Computed values

AlIn₅P₄Sb₂ (space group Cm, #8) was studied in DFT-r2SCAN, where its ⟨dNN⟩ (Al site, 4-fold coordination) equals 2.485 angstrom.

copper aluminum dioxide (CuAlO₂) (space group C2, #5) was studied in DFT-PBEsol, where its ⟨dNN⟩ (Al site, 4-fold coordination) equals 1.775 angstrom.

Al4BAs3Sb2 (space group Cm) was studied in DFT-r2SCAN, where its ⟨dNN⟩ (Al site, 4-fold coordination) equals 2.520 angstrom.

Within DFT-HSE06, MgCuAlTe₃ (space group Cm, #8) is found to have a ⟨dNN⟩ (Al site, 4-fold coordination) of 2.645 angstrom.

Within DFT-r2SCAN, CsAlSe₂ (space group C2/c, #15) is found to have a ⟨dNN⟩ (Al site, 4-fold coordination) of 2.393 angstrom.

Within DFT-r2SCAN, Al₇P₂As₃Sb₂ (space group Cm, #8) is found to have a ⟨dNN⟩ (Al site, 4-fold coordination) of 2.497 angstrom.

Within DFT-r2SCAN, Al2Ga2SnO8 (space group C2/m) is found to have a ⟨dNN⟩ (Al site, 4-fold coordination) of 1.773 angstrom.

Within r2SCAN+D3(BJ), Al4Ge4Te3S (space group Pm) is found to have a ⟨dNN⟩ (Al site, 4-fold coordination) of 2.548 angstrom.

Within DFT-r2SCAN, CdAl₄Se₇ (space group C2/c, #15) is found to have a ⟨dNN⟩ (Al site, 4-fold coordination) of 2.391 angstrom.